HSE06 run on wurtzite AlN (P63mc), B on Al's site next to a vacancy of N, net spin 1 μB at charge 0 and 0 μB at charge -1 (remark: a lower electronic state was found; such values missed their lab check) finished: relaxation energy (charge 0, from the geometry of charge -1) = 1.84 eV, relaxation energy (charge -1, from the geometry of charge 0) = 1.28 eV
r²SCAN run on diamond cubic Si (Fd-3m, No. 227), bismuth–silicon defect pair (Bi_{Si}–Si_{i}), net spin 0 μB at charge +1 and 1 μB at charge 0, in a metastable form at charge 0 (remark: such values missed their lab check) finished: relaxation energy (charge +1, from the geometry of charge 0) = 0.12 eV, Huang Rhys factor (charge +1, from the geometry of charge 0) = 11, effective phonon energy (charge +1, along the +1/0 configuration coordinate) = 10 meV, effective phonon energy (charge 0, along the +1/0 configuration coordinate) = 9 meV, emission width at 0 K (hole capture at charge 0) = 0.08 eV
r²SCAN run on monoclinic Ga2O3, antimony atom occupying a gallium lattice site (SbGa), on the Ga site with 6 O neighbours at a mean 2.00 Å, net spin 1 μB at charge +1 and 0 μB at charge 0 (remark: one charge is never the lowest (negative U); from an extrapolated curve; such values missed their lab check) finished: relaxation energy (charge 0, from the geometry of charge +1) = 0.87 eV, Huang Rhys factor (charge 0, from the geometry of charge +1) = 18
HSE06 run on beta-Si3N4 (P63/m, No. 176), aluminum–hydrogen defect pair (Al_{Si}–H_{i}), net spin 0 μB at charge 0 and 1 μB at charge -1, in a metastable form at charge -1 (remark: one charge is never the lowest (negative U); from an extrapolated curve; such values missed their lab check) finished: relaxation energy (charge -1, from the geometry of charge 0) = 1.22 eV, Huang Rhys factor (charge -1, from the geometry of charge 0) = 22
DD-r2SCAN run on 4H-SiC (P63mc, No. 186), aluminum–fluorine defect pair (Al_{Si}–F_{i}), on the hexagonal site of Si, net spin 0 μB at charge 0 and 1 μB at charge -1, in a metastable form at charge 0 (remark: a lower electronic state was found; one charge is never the lowest (negative U); from an extrapolated curve; such values missed their lab check) finished: relaxation energy (charge -1, from the geometry of charge 0) = 3.75 eV
DD-r2SCAN run on rutile GeO2 (P42/mnm, No. 136), iron atom occupying a germanium lattice site (FeGe), net spin 3 μB at charge +1 and 2 μB at charge 0 (remark: such values missed their lab check) finished: relaxation energy (charge +1, from the geometry of charge 0) = 0.63 eV, Huang Rhys factor (charge +1, from the geometry of charge 0) = 9.8, effective phonon energy (charge +1, along the +1/0 configuration coordinate) = 49 meV, relaxation energy (charge 0, from the geometry of charge +1) = 0.66 eV, Huang Rhys factor (charge 0, from the geometry of charge +1) = 10, effective phonon energy (charge 0, along the +1/0 configuration coordinate) = 52 meV
HISS run on diamond-cubic Ge (Fd-3m, No. 227), vacancy–oxygen defect pair (V_{Ge}–O_{i}), net spin 0 μB at charge 0 and 1 μB at charge -1 (remark: such values missed their lab check) finished: relaxation energy (charge 0, from the geometry of charge -1) = 0.12 eV, Huang Rhys factor (charge 0, from the geometry of charge -1) = 10, effective phonon energy (charge 0, along the 0/-1 configuration coordinate) = 12 meV, relaxation energy (charge -1, from the geometry of charge 0) = 0.12 eV, Huang Rhys factor (charge -1, from the geometry of charge 0) = 11, effective phonon energy (charge -1, along the 0/-1 configuration coordinate) = 12 meV
DD-r2SCAN run on zinc-blende GaP, silver atom occupying a gallium lattice site (AgGa), net spin 3 μB at charge +1 and 2 μB at charge 0 (remark: the spin is unsure; such values missed their lab check) finished: relaxation energy (charge +1, from the geometry of charge 0) = 0.13 eV, Huang Rhys factor (charge +1, from the geometry of charge 0) = 7.3, effective phonon energy (charge +1, along the +1/0 configuration coordinate) = 16 meV, relaxation energy (charge 0, from the geometry of charge +1) = 0.14 eV, Huang Rhys factor (charge 0, from the geometry of charge +1) = 7.5, effective phonon energy (charge 0, along the +1/0 configuration coordinate) = 17 meV
HSE06 run on m-HfO2, lutetium–vacancy defect pair (LuHf–VO), on the O site with 3 Hf neighbours at a mean 2.08 Å, net spin 1 μB at charge 0 and 0 μB at charge -1 (remark: such values missed their lab check) finished: relaxation energy (charge 0, from the geometry of charge -1) = 0.98 eV, Huang Rhys factor (charge 0, from the geometry of charge -1) = 31, effective phonon energy (charge 0, along the 0/-1 configuration coordinate) = 25 meV, relaxation energy (charge -1, from the geometry of charge 0) = 0.93 eV, Huang Rhys factor (charge -1, from the geometry of charge 0) = 29, effective phonon energy (charge -1, along the 0/-1 configuration coordinate) = 25 meV
HISS run on monoclinic ZrO2, carbon at an interstitial site (C_{i}), net spin 1 μB at charge +1 and 0 μB at charge 0 (remark: one charge is never the lowest (negative U); such values missed their lab check) finished: relaxation energy (charge +1, from the geometry of charge 0) = 1.49 eV, Huang Rhys factor (charge +1, from the geometry of charge 0) = 30, effective phonon energy (charge +1, along the +1/0 configuration coordinate) = 45 meV, relaxation energy (charge 0, from the geometry of charge +1) = 1.51 eV, Huang Rhys factor (charge 0, from the geometry of charge +1) = 25, effective phonon energy (charge 0, along the +1/0 configuration coordinate) = 57 meV
HISS run on zinc-blende BN, vanadium atom occupying a boron lattice site, net spin 2 μB at charge 0 and 3 μB at charge -1 (remark: such values missed their lab check) finished: relaxation energy (charge 0, from the geometry of charge -1) = 0.57 eV, Huang Rhys factor (charge 0, from the geometry of charge -1) = 6.6, effective phonon energy (charge 0, along the 0/-1 configuration coordinate) = 75 meV, relaxation energy (charge -1, from the geometry of charge 0) = 0.56 eV, Huang Rhys factor (charge -1, from the geometry of charge 0) = 6.4, effective phonon energy (charge -1, along the 0/-1 configuration coordinate) = 74 meV
DD-r2SCAN run on wurtzite GaN (P63mc, No. 186), beryllium–fluorine defect pair (BeGa–FN), net spin 1 μB at charge 0 and 0 μB at charge -1 (remark: one charge is never the lowest (negative U); such values missed their lab check) finished: relaxation energy (charge 0, from the geometry of charge -1) = 1.16 eV, Huang Rhys factor (charge 0, from the geometry of charge -1) = 45, effective phonon energy (charge 0, along the 0/-1 configuration coordinate) = 24 meV, relaxation energy (charge -1, from the geometry of charge 0) = 1.04 eV, Huang Rhys factor (charge -1, from the geometry of charge 0) = 32, effective phonon energy (charge -1, along the 0/-1 configuration coordinate) = 29 meV
HISS run on HfZrO4 (Pc), Ta on Hf's site next to interstitial H, net spin 1 μB at charge -1 and 0 μB at charge -2, in a metastable form at charge -2 (remark: a lower electronic state was found; such values missed their lab check) finished: relaxation energy (charge -1, from the geometry of charge -2) = 1.36 eV, Huang Rhys factor (charge -1, from the geometry of charge -2) = 65, effective phonon energy (charge -1, along the -1/-2 configuration coordinate) = 17 meV, relaxation energy (charge -2, from the geometry of charge -1) = 1.23 eV, Huang Rhys factor (charge -2, from the geometry of charge -1) = 47, effective phonon energy (charge -2, along the -1/-2 configuration coordinate) = 22 meV
HSE06 run on InGaZnO4 (P2/m), interstitial F next to interstitial F, with its cations ordered, net spin 1 μB at charge -1 and 0 μB at charge -2, in a metastable form at charge -2 (remark: one charge is never the lowest (negative U); such values missed their lab check) finished: relaxation energy (charge -1, from the geometry of charge -2) = 1.05 eV, Huang Rhys factor (charge -1, from the geometry of charge -2) = 30, effective phonon energy (charge -1, along the -1/-2 configuration coordinate) = 30 meV, relaxation energy (charge -2, from the geometry of charge -1) = 1.24 eV, Huang Rhys factor (charge -2, from the geometry of charge -1) = 34, effective phonon energy (charge -2, along the -1/-2 configuration coordinate) = 33 meV
HSE06 run on zinc-blende Si0.5Ge0.5 (F-43m, No. 216), hydrogen–oxygen defect pair (H_{i}–O_{i}), an ordered alloy, net spin 0 μB at charge +1 and 1 μB at charge 0, in a metastable form at charge +1 (remark: one charge is never the lowest (negative U); such values missed their lab check) finished: relaxation energy (charge +1, from the geometry of charge 0) = 0.36 eV, Huang Rhys factor (charge +1, from the geometry of charge 0) = 19, effective phonon energy (charge +1, along the +1/0 configuration coordinate) = 19 meV, relaxation energy (charge 0, from the geometry of charge +1) = 0.48 eV, Huang Rhys factor (charge 0, from the geometry of charge +1) = 26, effective phonon energy (charge 0, along the +1/0 configuration coordinate) = 19 meV
DD-r2SCAN run on rhombohedral LaAlO3 (R-3c, No. 167), vacancy on the lanthanum sublattice (VLa), net spin 1 μB at charge -2 and 0 μB at charge -3 (remark: from an extrapolated curve; such values missed their lab check) finished: relaxation energy (charge -2, from the geometry of charge -3) = 1.11 eV, Huang Rhys factor (charge -2, from the geometry of charge -3) = 39
HISS run on α-quartz SiO2 (P3221, No. 154), hafnium–fluorine defect pair (Hf_{Si}–F_{i}), net spin 1 μB at charge 0 and 0 μB at charge -1, in a metastable form at charge 0 (remark: such values missed their lab check) finished: relaxation energy (charge 0, from the geometry of charge -1) = 1.78 eV, Huang Rhys factor (charge 0, from the geometry of charge -1) = 46, effective phonon energy (charge 0, along the 0/-1 configuration coordinate) = 34 meV, relaxation energy (charge -1, from the geometry of charge 0) = 2.24 eV, Huang Rhys factor (charge -1, from the geometry of charge 0) = 66, effective phonon energy (charge -1, along the 0/-1 configuration coordinate) = 30 meV
r2SCAN with HSE06 band edges run on cubic ordered AlSb0.125As0.875 (F-43m, No. 216), boron atom occupying an antimony lattice site (BSb), an ordered alloy (remark: unreliable, as a larger cell changes the relaxation energy greatly) finished: relaxation energy (electron capture at charge -1) = 0.15 eV, mean phonon energy (electron capture at charge -1) = 44 meV